the Wannier-Mott model (on r2SCAN's masses and permittivity) predicts that AlSiTe in R3̄m (remark: by the Wannier-Mott model) has a calculated exciton binding energy Eb accounted for in the optical band gap of 0.03 eV.